bare Ru(0001) versus methylated amorphous SiO2 (a model of SiOCH), with 2.8 Si-CH3 and 1.4 OH per nm², initial uptake of RuO4 after the inhibitor aniline (100 Pa; a full layer wherever it stays), precursor at 10 Pa
functional: transition-state theory on optB88-vdW//r²SCAN+rVV10 (no better than guessing on published processes)
remark: r2SCAN+rVV10 missed its lab check on sticking probabilities; first steps on ideal surfaces, not a film's selectivity; one patch of a glass that a learned potential made; the slab may have a lower form; this approach missed its lab check on selectivity; uptake on Ru(0001) may be too high; uptake on SiOCH is rough
log10 of the uptake rate on Ru(0001) over that on SiOCH (150 °C): 12.0
log10 of the uptake rate on Ru(0001) over that on SiOCH (250 °C): 10.5
log10 of the uptake rate on Ru(0001) over that on SiOCH (350 °C): 9.5